Simulation summary

1. amorphous TiO$_2$ with 4.1×10¹⁴ OH/cm², reaction O-H* + Hf(OtBu)4 → O-Hf(OtBu)3* + tBuOH (Hf(OtBu)4 = tetrakis(tert-butoxo)hafnium), 1.46 nm² supercell, gas pressure 10 Pa: transition-state theory on r2SCAN+rVV10 (remark: not checked against measurements; an upper limit; one patch of a glass that a learned potential made; the path is probably at a poor site) Arrhenius activation energy for product desorption into the gas phase at 250 °C 0.70 eV, log10 A (s⁻¹) for desorption of the gaseous product at 250 °C 18.5, log10 of the desorption rate constant of the gaseous product in s⁻¹ at 250 °C 11.8
2. amorphous WO$_3$ with an OH density of 4.1 nm⁻², as a model of native W oxide, reaction O-H* + HfCp(NMe2)3 → O-Hf(C5H5)(NMe2)2* + HNMe2 (HfCp(NMe2)3 = (cyclopentadienyl)tris(dimethylamido)hafnium), 1.46 nm² supercell, gas pressure 10 Pa: transition-state theory on rev-vdW-DF2//r2SCAN+rVV10 (remark: not checked against measurements; an upper limit; one patch of a glass that a learned potential made) Arrhenius activation energy for product desorption into the gas phase at 250 °C 0.64 eV, log10 of the desorption rate constant of the gaseous product in s⁻¹ at 250 °C 12.3
3. amorphous Si$_3$N$_4$ with 4.3 NH$_2$ and 4.3 NH per 100 Å² of surface, reaction NH2* + OctSH → C8H17S* + NH3 (OctSH = 1-octanethiol), 2.33 nm² supercell, gas pressure 10 Pa: transition-state theory on rev-vdW-DF2//r2SCAN+rVV10 (remark: not checked against measurements; its edge-sharing tetrahedra may be unusually reactive; one patch of a glass that a learned potential made; the slab has a lower form) Arrhenius activation energy for product desorption into the gas phase at 250 °C 0.38 eV, log10 of the desorption rate constant of the gaseous product in s⁻¹ at 250 °C 11.1
4. clean (0001) facet of Ru, reaction [C4H7O]* + Ru(tmm)(CO)3 → [C4H7O]Ru(tmm)(CO)2* + CO (Ru(tmm)(CO)3 = tricarbonyl(trimethylenemethane)ruthenium) at a full inhibitor layer of butanal (bound by butanal → C4H7O* + ½ H2; 3.8 per nm²), less one molecule per cell,, 1.57 nm² supercell, gas pressure 10 Pa: transition-state theory on optB88-vdW//r2SCAN+rVV10 (remark: not checked against measurements; the separated products may be too high; with estimated vibrations) Arrhenius activation energy for product desorption into the gas phase at 250 °C 1.19 eV, log10 of the desorption rate constant of the gaseous product in s⁻¹ at 250 °C 3.2
5. methyl-terminated amorphous SiO$_2$ with residual OH (2.8 Si-CH$_3$ and 1.4 OH per nm²), a model of SiOCH, reaction OH* + BuPO3H2 → O2P(OH)Bu* + H2O (BuPO3H2 = butylphosphonic acid), 1.45 nm² supercell, gas pressure 10 Pa: transition-state theory on r2SCAN+rVV10 (remark: not checked against measurements; one patch of a glass that a learned potential made; the slab may have a lower form) Arrhenius activation energy for product desorption into the gas phase at 250 °C 0.42 eV, log10 A (s⁻¹) for desorption of the gaseous product at 250 °C 15.2, log10 of the desorption rate constant of the gaseous product in s⁻¹ at 250 °C 11.2
6. amorphous HfO$_2$ with 6.7×10¹⁴ OH/cm², reaction OH* + HexSH → C6H13S* + H2O (HexSH = hexanethiol), 1.19 nm² supercell, gas pressure 10 Pa: transition-state theory on r2SCAN+rVV10 (remark: not checked against measurements; one patch of a glass that a learned potential made) Arrhenius activation energy for product desorption into the gas phase at 250 °C 0.77 eV, log10 A (s⁻¹) for desorption of the gaseous product at 250 °C 16.4, log10 of the desorption rate constant of the gaseous product in s⁻¹ at 250 °C 9.0
7. native copper oxide modeled as Cu$_2$O(100) with 5.6 bridging OH nm⁻², reaction O-H* + SiMe3(NMe2) → O-SiMe3* + HNMe2 (SiMe3(NMe2) = (dimethylamino)trimethylsilane), 1.43 nm² supercell, gas pressure 10 Pa: transition-state theory on r2SCAN+rVV10 (remark: not checked against measurements) Arrhenius activation energy for product desorption into the gas phase at 250 °C 0.60 eV, log10 A (s⁻¹) for desorption of the gaseous product at 250 °C 16.8, log10 of the desorption rate constant of the gaseous product in s⁻¹ at 250 °C 11.0
8. clean (110) facet of W, reaction [C2H5O]* + HfCp2Me2 → Me* + [C2H5O]Hf(C5H5)2Me (HfCp2Me2 = bis(cyclopentadienyl)dimethylhafnium) at a full inhibitor layer of ethanol (bound by EtOH → C2H5O* + ½ H2; 6.7 per nm²), less one molecule per cell,, 1.48 nm² supercell, gas pressure 10 Pa: transition-state theory on rev-vdW-DF2//r2SCAN+rVV10 (remark: not checked against measurements; the reference layer relaxed to a lower form; the separated products may be too high; with estimated vibrations) Arrhenius activation energy for product desorption into the gas phase at 250 °C 0.99 eV, log10 of the desorption rate constant of the gaseous product in s⁻¹ at 250 °C 11.8
9. clean (110) facet of Mo, reaction C6H6N* + H2 → aniline + H* at a full inhibitor layer of aniline (bound by aniline → C6H6N* + ½ H2; 2.6 per nm²), 1.54 nm² supercell, gas pressure 10 Pa: transition-state theory on r2SCAN+rVV10 (remark: this method missed its lab check on layers' densities and losses) Arrhenius activation energy for product desorption into the gas phase at 250 °C 2.68 eV, log10 A (s⁻¹) for desorption of the gaseous product at 250 °C 19.6, log10 of the desorption rate constant of the gaseous product in s⁻¹ at 250 °C -6.2
10. amorphous Al$_2$O$_3$ with 7.2×10¹⁴ OH/cm², reaction OH* + CF3C2H4SH → C3H4F3S* + H2O, 1.11 nm² supercell, gas pressure 10 Pa: transition-state theory on rev-vdW-DF2//r2SCAN+rVV10 (remark: not checked against measurements; one patch of a glass that a learned potential made; the slab has a lower form) Arrhenius activation energy for product desorption into the gas phase at 250 °C 0.70 eV, log10 of the desorption rate constant of the gaseous product in s⁻¹ at 250 °C 8.8
11. clean (001) surface of C54-type TiSi$_2$, reaction [C4H7O]* + Ru(tmm)(CO)3 → [C4H7O]Ru(tmm)(CO)2* + CO (Ru(tmm)(CO)3 = tricarbonyl(trimethylenemethane)ruthenium) at a full inhibitor layer of butanal (bound by butanal → C4H7O* + H*; 3.8 per nm²), 1.57 nm² supercell, gas pressure 10 Pa: transition-state theory on optB88-vdW//r2SCAN+rVV10 (remark: not checked against measurements; the slab has a lower form; with estimated vibrations) Arrhenius activation energy for product desorption into the gas phase at 250 °C 0.89 eV, log10 of the desorption rate constant of the gaseous product in s⁻¹ at 250 °C 7.1
12. amorphous InGaZnO$_4$ with 6.9×10¹⁴ OH/cm², reaction O-H* + HfCl4 → O-HfCl3* + HCl, 1.16 nm² supercell, gas pressure 10 Pa: transition-state theory on rev-vdW-DF2//r2SCAN+rVV10 (remark: not checked against measurements; one patch of a glass that a learned potential made; the slab has a lower form) Arrhenius activation energy for product desorption into the gas phase at 250 °C 0.36 eV, log10 of the desorption rate constant of the gaseous product in s⁻¹ at 250 °C 11.8
13. O-terminated TiN(111) with 1 ML O on the sites of the next N layer and H on 1/3 of the O atoms, reaction OH* + H2 → H* + H2O, 0.93 nm² supercell, gas pressure 10 Pa: transition-state theory on optB88-vdW//r2SCAN+rVV10 (remark: not checked against measurements) Arrhenius activation energy for product desorption into the gas phase at 250 °C 0.52 eV, log10 of the desorption rate constant of the gaseous product in s⁻¹ at 250 °C 10.5
14. clean (111) facet of Cu, reaction C2H5S* + H2 → EtSH + H* at a full inhibitor layer of ethanethiol (bound by EtSH → C2H5S* + ½ H2; 6.1 per nm²), 1.48 nm² supercell, gas pressure 10 Pa: transition-state theory on rev-vdW-DF2//r2SCAN+rVV10 (remark: r2SCAN+rVV10 missed its lab check on layers' densities and losses) Arrhenius activation energy for product desorption into the gas phase at 250 °C 0.48 eV, log10 of the desorption rate constant of the gaseous product in s⁻¹ at 250 °C 12.1